First-principles data

crystal	case	functional	remark	molecular adsorption energy (negative if bound) [eV]
TiN(111) capped by 1 ML O in the next-layer N positions, with one in three O bearing H	bis(cyclopentadienyl)dimethylhafnium adsorbed, cell footprint 0.93 nm²	optB88-vdW//r2SCAN+rVV10	not checked against measurements	-1.09
wurtzite CoO(0001) with 5.7 bridging OH per nm² (a model of cobalt's native oxide)	tetrakis(dimethylamido)hafnium adsorbed on a full inhibitor layer of acetylacetone (enol) (bound by Hacac + OH* → C5H7O2* + H2O; 2.8 per nm²), 1.40 nm² cell	r2SCAN+rVV10	not checked against measurements	-0.76
AlN(0001) with a mixed 3:1 NH₂:NH₃ termination, one group on every top Al atom	(cyclopentadienyl)tris(dimethylamido)hafnium adsorbed, cell footprint 1.00 nm²	HSE06-D3(BJ)//r2SCAN+rVV10	not checked against measurements; the polar slab has an unscreened field	-0.83
disordered RuO2 layer on Ru(0001), with 3.8 OH per nm² (a model of ruthenium's native oxide)	tetrakis(dimethylamido)hafnium adsorbed on a full inhibitor layer of acetic acid (bound by AcOH + OH* → C2H3O2* + H2O; 3.8 per nm²), 1.57 nm² cell	rev-vdW-DF2//r2SCAN+rVV10	not checked against measurements; its electronic state is in doubt; one patch of a glass that a learned potential made	-1.00